compound  symmetry  case  method  remark  magnetization M [Bohr magnetons per atom]
calcium cobalt nickel germanide CaCoNiGe<sub>2</sub>  I-4m2  -1% (001) biaxial strain  DFT-LDA  -  0.00
RuCoCuAl intermetallic  P4mm  -  HSE12s  doubtful: the run may have ended in a false, metastable or unconverged electronic or spin state  0.68
Mo<sub>2</sub>Ta<sub>2</sub>S<sub>3</sub>Te<sub>5</sub>  P3m1  in the Mo<sub>2</sub>V<sub>2</sub>S<sub>3</sub>Te<sub>5</sub> lattice  DFT-LDA  -  0.00
ErCr<sub>2</sub>Ga<sub>2</sub> intermetallic  I4/mmm  -  GGA-PBEsol  -  0.51
InTi4NiSe8  F-43m  on the lattice of InCr4NiSe8  optB88-vdW  -  0.13
CrRh2Pb  I4/mmm  -1% biaxial strain in the (001) plane  GGA-PBEsol  -  0.00
Fe<sub>3</sub>Ni intermetallic  P2/m  -  WC  -  1.99
D019 MoCo<sub>3</sub>  -  +1% (0001) biaxial strain, out-of-plane dimension fixed  r2SCAN meta-GGA  -  0.46
Co7Ni2Cu  P3m1  -1.2% uniaxial strain along [0001]  r2SCAN meta-GGA  -  1.39
FePt<sub>6</sub>Pd intermetallic  I4/mmm  -  r2SCAN meta-GGA  -  0.00
CoPt<sub>2</sub> intermetallic  Immm  AFM ↑↑↓↓  vdW-DF2  -  0.00
calcium copper iron germanide CaCuFeGe<sub>2</sub>  I-4m2  +2.4% (001) biaxial strain  DFT-LDA  not the ground state  0.40
MnPd<sub>6</sub>In intermetallic  Cmcm  -  GGA-PBEsol  -  0.58
ordered Zr<sub>0.5</sub>Ti<sub>0.5</sub>Co  Fm-3m  -1.6% (111) biaxial strain  r2SCAN meta-GGA  -  0.47
Sc<sub>3</sub>NbCo<sub>4</sub> intermetallic  P4/mmm  -  r2SCAN meta-GGA  -  0.30
HgMn<sub>3</sub>Se<sub>3</sub>Te  P3m1  -  DFT-LDA  not the ground state  1.87
manganese nitride Mn<sub>3</sub>N<sub>2</sub>  I4/mmm  +2% (001) biaxial strain, out-of-plane dimension fixed  r2SCAN meta-GGA  not the ground state; doubtful: a control may not isolate what it is meant to, or may not be quite as described  1.86
chromium tin carbide Cr<sub>2</sub>SnC  R3m  -  HSE06 hybrid DFT  -  1.50
Cr3Co  Pm-3n  +0.8% uniaxial strain along [001]  GGA-PBEsol  -  0.34
Fe<sub>14</sub>CoNi intermetallic  I4/mmm  -  rMS-RPBEl  -  2.33
MnFe2Al4  R-3m  -  DFT-LDA  not the ground state  0.68
Mn<sub>2</sub>GeCl<sub>6</sub>  C2/m  spin spiral with a rotation angle of 90°  r²SCAN+rVV10  -  0.00
Zr<sub>2</sub>TiCu<sub>3</sub> intermetallic  P4/mmm  -  r2SCAN meta-GGA  -  0.42
FeZnPb2O6  R3  +3% uniaxial strain along [0001]  vdW-DF-cx  -  0.21
manganese tin germanide Mn<sub>3</sub>SnGe<sub>2</sub>  P6/mmm  -  HSE06 hybrid DFT  -  1.40
MnSeO<sub>5</sub>  C2/c  -  r2SCAN meta-GGA  -  0.43
ErOF  R-3m  -  GGA-PBEsol  -  1.00
Eu  P63/mmc  -  MVS  -  8.54
half-Heusler TbPtBi  -  -  HSE06 hybrid DFT  -  2.00
Co<sub>5</sub>Ni<sub>2</sub>Si<sub>2</sub>Ge<sub>2</sub>  P3m1  -  mBEEF  -  0.35
Rh<sub>4</sub>NiCu intermetallic  P3m1  uniaxial strain ∥ [0001]: -2.4%  GGA-PBEsol  -  0.23
cesium ruthenium oxide Cs<sub>4</sub>RuO<sub>4</sub>  C2/m  -  r2SCAN meta-GGA  -  0.22